DFT results

- post-perovskite MgGeO3 [Cmcm], Mo incorporated on the Ge sublattice (Mo(Ge)), sublattice concentration 1/6: r2SCAN meta-GGA total magnetic moment per cell 2 μ_B
- Mg-Ti-Pt compound MgTi2Pt2 [P4/mbm], (1 0 1) slab, d_slab = 9.6 Å: r2SCAN meta-GGA mean nearest-neighbor separation 2.567 Å, distance between the top and bottom atomic planes of the slab 9.305 Å, shortest interatomic distance d_min 2.444 Å
- iron tungsten boride (FeW7B4) [Imma], dopant pair: middle: PBEsol+DMFT long-time d-shell moment in the paramagnet (maximum over sites) 0.914 μ_B, maximum equal-time d-shell moment 1.992 μ_B
- strontium scandium telluride (SrSc2Te4) [P21/m], neutral Sr monovacancy (V(Sr)), 28-atom supercell, elemental reference states: DFT (PBEsol) E_f 4.36 eV
- indium tin antimonide (InSnSb) [P3m1], (11-20) slab, d_slab = 4.3 Å: DFT (PBEsol) surface energy 0.46 J m-2
- Pd4Se3S5 [P3m1]: rVV10 ΔE_f -0.29 eV/atom
- scandium nickel carbide (Sc3NiC4) [Immm], (1 0 0) slab, d_slab = 3.4 Å: HSE06 hybrid DFT near-Fermi-level density of states (DOS, window half-width ≈ 0.2 eV) 0.298 states/eV per atom
- Sr-Bi compound Sr3Bi2 [R-3]: r2SCAN meta-GGA calculated electronic gap between occupied and empty levels 0.059 eV
- scandium nickel oxide (Sc2Ni2O7) [Fd-3m], Dy incorporated on the Sc sublattice (Dy(Sc)), sublattice concentration 1/8: HSE06 hybrid DFT (remark: doubtful) calculated widest band gap in the vicinity of the Fermi level 1.277 eV
- magnesium vanadium oxide (Mg2V2O7) [C2/c], Cu incorporated on the Mg sublattice (Cu(Mg)), sublattice concentration 1/8: DFT (PBEsol) total magnetic moment per cell 1 μ_B, maximum site-projected spin moment 0.593 μ_B
- calcium zirconium platinum germanide (Ca2ZrPt3Ge4) [P-4m2], neutral Pt monovacancy (V(Pt)) (5-fold site), 30-atom supercell, elemental reference states: OFR2 (remark: doubtful: it includes the strain energy of another functional's geometry) E_f 1.95 eV
- scandium titanium boride (Sc2TiB6) [P6/mmm]: MACE-MPA-0 (machine-learned potential) ΔE_f -0.92 eV/atom
- strontium ruthenium cobalt oxide (Sr2RuCoO6) [C2/m], neutral Co monovacancy (V(Co)), 40 atoms per supercell: DFT (PBEsol) near-Fermi-level density of states (DOS, window half-width ≈ 0.4 eV) 0.626 states/eV per atom
- Sr-In-Rh-Sn compound Sr2InRh3Sn4 [P-4m2], neutral In-on-Sn antisite defect (In(Sn)) (site 2 of 3), 30 atoms per supercell: HISS near-Fermi-level density of states (DOS, window half-width ≈ 0.4 eV) 0.467 states/eV per atom
- TiPt3S3Se5 [Cm], neutral S-on-Se antisite defect (S(Se)) (site 2 of 5), 24-atom supercell, elemental reference states: HSE06+D3(BJ) (remark: doubtful: it includes the strain energy of another functional's geometry) E_f -0.07 eV
- Ag-Cu compound Ag3Cu4 [I4/mmm], Pt incorporated on the Ag sublattice (Pt(Ag)) (12-fold site), sublattice concentration 1/15: HSE06 hybrid DFT near-Fermi-level density of states (DOS, window half-width ≈ 0.4 eV) 0.231 states/eV per atom